DFT-r2SCAN predicts that an In atom (bonded to 6 O; 3.34 Å from the defect) at an O vacancy (charge +2; the missing O was bonded to 2 In and 1 Zn; nearest metals Zn at 2.1 Å, In at 2.2 Å, In at 2.3 Å, In at 3.3 Å and Zn at 3.5 Å) in amorphous In-Ga-Zn-O (In:Ga:Zn = 2:1:3) (remark: not checked against measurements; a learned potential made the glass; without the cell's charged background, about 0.2 eV higher per unit of positive charge; with the core hole its sign may differ) has an initial-state In 1s binding-energy shift (relative to its element's mean in the defect-free film) of 0.04 eV and an initial-state In 1s binding-energy shift (relative to the same atom without the defect) of 0.02 eV.